formula & system & method & result \\
\hline
[Hg(NO3)(H2O)5]⁺ dissolved in water & octahedral, singlet, ligand bound by 1 O; ligand, in any protonation state: nitrate & ωB97M-V/SMD//B3LYP-D4 with no outer waters & IAO charge on Hg 1.52 e; net charge on the NO3 ligand from IAO population analysis -0.87 e; ⟨q_IAO⟩ of the H₂O ligands 0.07 e; IAO charge on the most positive H 0.435 e \\
aqueous-phase [Hg(C2H3N3)(H2O)5]2+ & octahedral, singlet, ligand bound by 1 ring N, protonated at ring N; ligand, in any protonation state: 1,2,4-triazole & ωB97M-V/SMD//B3LYP-D4 with no outer waters & IAO charge on Hg 1.49 e; intrinsic atomic orbital charge on the 1,2,4-triazole ligand 0.25 e; ⟨q_IAO⟩ of the H₂O ligands 0.05 e; IAO charge on the most positive H 0.440 e \\
[Hg(C2O4)(H2O)3] in aqueous solution & distorted square pyramidal, singlet, ligand bound by 2 carboxyl O; ligand, in any protonation state: oxalate & ωB97M-V/SMD//B3LYP-D4 with no outer waters & IAO charge on Hg 1.51 e; intrinsic atomic orbital charge on the oxalate ligand -1.74 e; ⟨q_IAO⟩ of the H₂O ligands 0.08 e; IAO charge on the most positive H 0.438 e \\
aqueous-phase [Hg(NH3)3(H2O)2]2+ & triangular bipyramid, multiplicity 1 & ωB97M-V/SMD//B3LYP-D4 with no outer waters & IAO charge on Hg 1.42 e; mean IAO partial charge per coordinated ammonia molecule 0.18 e; ⟨q_IAO⟩ of the H₂O ligands 0.03 e; IAO charge on the most positive H 0.421 e \\
aqueous [Hg(C5H7O2)(H2O)]⁺ & linear, singlet, ligand bound by 1 C; ligand, in any protonation state: acetylacetonate & ωB97M-V/SMD//B3LYP-D4 with no outer waters & IAO charge on Hg 1.25 e; intrinsic atomic orbital charge on the acetylacetonate ligand -0.41 e; IAO fragment charge of coordinated H2O 0.16 e; IAO charge on the most positive H 0.459 e \\
[Hg(C3H4N2)(OH)(H2O)]⁺ dissolved in water & T-shaped, singlet, ligand bound by 1 ring N, protonated at ring N; ligand, in any protonation state: imidazole & ωB97M-V/SMD//B3LYP-D4 with no outer waters & IAO charge on Hg 1.34 e; intrinsic atomic orbital charge on the imidazole ligand 0.28 e; IAO charge on the hydroxide ligand -0.65 e; IAO fragment charge of coordinated H2O 0.02 e; IAO charge on the most positive H 0.420 e \\